Computed values

We ran r²SCAN on A15 AuZr$_3$ and found that its bulk modulus B is 124 GPa.

When a neutral O vacancy in BaLa4Ti4O15 (P3c1) is calculated with r²SCAN, the M$_{tot}$(with vacancy) − M$_{tot}$(pristine) is 1.91 μ_B.

We ran r²SCAN on inverse Heusler AlCoFe$_2$ and found that its cell volume per atom is 12 Å³/atom.

When Sc$_3$TeS (Pnma, #62) is calculated with r²SCAN, the bulk modulus B is 73 GPa.

We ran r2SCAN+rVV10 on BiZnCs (P$\bar{6}$m2, #187) and found that its calculated density is 5.91 g/cc, its energy above the convex hull of competing phases is -22 meV atom⁻¹, its atomization energy per atom is 2.04 eV atom⁻¹ and its D(E$_F$) is 0.02 per eV per atom.

When VSn$_8$Hg$_7$Ag$_{16}$Se$_{32}$ (P1, #1) is calculated with r2SCAN+rVV10, the calculated density is 6.33 g/cc, the energy above the convex hull of competing phases is 34 meV atom⁻¹ and the atomization energy per atom is 3.01 eV atom⁻¹.

We ran HSE06 on MgLi$_2$SiSe$_4$ (Pmn2$_1$, #31) and found that its computed energy gap is 3.5 eV.

We ran HSE06+D3 on As$_2$Se$_3$ (P2$_1$/c, #14) and found that its magnetization M is 0.0 μB per atom.